DFT results

lone Ti adatom at a step of Au(100) whose edge runs along a close-packed row by transition-state theory on RPBE with r2SCAN+rVV10's prefactor (remark: the same calculation in r2SCAN+rVV10 missed its lab check on barriers; a lower site may have been missed; the adatom is metastable, as it's lower once it enters or rearranges the surface) → step-edge diffusion hop rate per path along the lower side of the step at 25 °C 7.3e+07 s⁻¹, step-edge diffusion hop rate per path along the lower side of the step at 100 °C 6.6e+08 s⁻¹, step-edge diffusion hop rate per path along the lower side of the step at 250 °C 8.2e+09 s⁻¹, step-edge diffusion hop rate per path along the lower side of the step at 400 °C 3.3e+10 s⁻¹
single W adatom at a square-microfacet (A-type) step on the Re(0001) surface by transition-state theory on PBEsol with r2SCAN+rVV10's prefactor (remark: the same calculation in r2SCAN+rVV10 missed its lab check on barriers) → step-edge diffusion hop rate per path along the lower side of the step at 25 °C 0.0027 s⁻¹, step-edge diffusion hop rate per path along the lower side of the step at 100 °C 2.8 s⁻¹, step-edge diffusion hop rate per path along the lower side of the step at 250 °C 7800 s⁻¹, step-edge diffusion hop rate per path along the lower side of the step at 400 °C 630000 s⁻¹